Calculated properties

formula	space group	case	method	remark	result
monoclinic hafnium oxide	-	Sn replacing Hf next to Ta replacing Hf, charge 0, spin 1/2, about C1 symmetry, nucleus: O with 1 Ta at 2.10 Å, 2 Hf at 2.14 to 2.23 Å and 1 Sn at 2.41 Å, 2.41 Å from the atom with the most spin	DFT-HSE06	this charge is never the stable one; the sign means little, as η is near 1	¹⁷O nuclear quadrupole coupling e²Qq/h 0.89 MHz; electric field gradient asymmetry parameter 0.95
α-alumina	No. 167	Hf replacing Al next to an Al vacancy, charge -3, spin 1/2, about C1 symmetry, nucleus: O with 3 Al at 1.81 to 1.93 Å and 1 Hf at 2.15 Å, 2.15 Å from the atom with the most spin	r2SCAN on HSE06 geometries	-	¹⁷O nuclear quadrupole coupling e²Qq/h 1.92 MHz; Voronoi atomic spin population ρ 0.056 electrons